Calculated properties

Formula, Space group, Method, Result
tetragonal VY2PO8, "I-4m2, #119", HLE16, conduction-band effective mass 2.60 m_e
NaOsO3, R-3c, r2SCAN meta-GGA, lowest ω_opt(Γ) (< 0 if imaginary) 98.01 cm^-1